According to r2SCAN+rVV10, Ga/Lu co-substituted wurtzite AlN with cation-site fractions of 8.33% Ga and 8.33% Lu (cell relaxed to zero stress, single Al40Ga4Lu4N48 SQS, all units switched together via the layered hexagonal phase) has an average anion displacement relative to the cations of 1.182 Å and an average effective charge carried by an anion during switching of -2.97 e. At the r2SCAN+rVV10 level, Sr/Sn co-substituted wurtzite GaN with cation-site fractions of 4.17% Sr and 4.17% Sn (cell relaxed to zero stress, single Ga44Sr2Sn2N48 SQS, all units switched together via the layered hexagonal phase) shows an average anion displacement relative to the cations of 1.281 Å and an average effective charge carried by an anion during switching of -2.98 e. At the r2SCAN+rVV10 level, Hf0.5Zr0.5O2, polar orthorhombic Pca21 structure, O sublattice 1.56% vacant with no charge compensation ((001) thin film, in-plane biaxial strain 0%, one Hf16Zr16O63 quasirandom supercell, homogeneous ferroelectric switching along the Pbcm path in which O²⁻ penetrates the cation planes) shows an average anion displacement relative to the cations of 0.692 Å and an average effective charge carried by an anion during switching of -2.03 e. According to r2SCAN+rVV10, Mg/Ti co-substituted wurtzite GaN with cation-site fractions of 16.7% Mg and 16.7% Ti (0% biaxially strained (0001) film, disorder represented by a single Ga32Mg8Ti8N48 SQS, concerted polarization flip through the flat-layered hexagonal structure) has an average anion displacement relative to the cations of 1.235 Å and an average effective charge carried by an anion during switching of -3.01 e. According to r2SCAN+rVV10, ZrO2:(Ge,Ti) in the polar Pca2₁ phase, on 3.12% and 3.12% of cation sites respectively (fully relaxed, one Zr30GeTiO64 SQS, uniform shift-across (SA) switching path through Pbcm, O passing through the cation planes) has an average anion displacement relative to the cations of 0.754 Å and an average effective charge carried by an anion during switching of -2.03 e. At the r2SCAN+rVV10 level, Ca/Sn co-substituted wurtzite GaN with cation-site fractions of 12.5% Ca and 12.5% Sn (cell relaxed to zero stress, single Ga36Ca6Sn6N48 SQS, all units switched together via the layered hexagonal phase) shows an average anion displacement relative to the cations of 1.267 Å and an average effective charge carried by an anion during switching of -3.00 e. According to r2SCAN+rVV10, Mg/Sn co-substituted wurtzite AlN with cation-site fractions of 25% Mg and 25% Sn (cell relaxed to zero stress, single Al24Mg12Sn12N48 SQS, all units switched together via the layered hexagonal phase) has an average anion displacement relative to the cations of 1.222 Å and an average effective charge carried by an anion during switching of -2.98 e. At the r2SCAN+rVV10 level, wurtzite-structure Zn0.67Mg0.33O with 4.17% cation-site occupancy by indium and 2.08% charge-compensating metal-site vacancies (cell relaxed to zero stress, single Zn29Mg16In2O48 SQS, all units switched together via the layered hexagonal phase) shows an average anion displacement relative to the cations of 1.097 Å and an average effective charge carried by an anion during switching of -2.01 e. At the r2SCAN+rVV10 level, polar Pca2₁ HfO2 containing Lu on 6.25% of cation sites together with compensating O-site vacancies on 1.56% of O sites ((111) thin film, in-plane biaxial strain -2%, one Hf30Lu2O63 quasirandom supercell, homogeneous ferroelectric switching along the Pbcm path in which O²⁻ penetrates the cation planes) shows an average anion displacement relative to the cations of 0.677 Å and an average effective charge carried by an anion during switching of -2.03 e. At the r2SCAN+rVV10 level, Hf0.5Zr0.5O2:(Sr,Ta) in the polar Pca2₁ phase, on 3.12% and 6.25% of cation sites respectively (no applied stress, one quasirandom Zr15Hf14Ta2SrO64 supercell, single-domain homogeneous reversal by way of the T phase (P4_2/nmc)) shows an average anion displacement relative to the cations of 0.576 Å and an average effective charge carried by an anion during switching of -1.96 e. At the r2SCAN+rVV10 level, polar Pca2₁ HfO2 containing La on 6.25% of cation sites together with compensating O-site vacancies on 1.56% of O sites ((001) thin film, in-plane biaxial strain -3%, one Hf30La2O63 quasirandom supercell, homogeneous ferroelectric switching along the Pbcm path in which O²⁻ penetrates the cation planes) shows an average anion displacement relative to the cations of 0.669 Å and an average effective charge carried by an anion during switching of -1.96 e.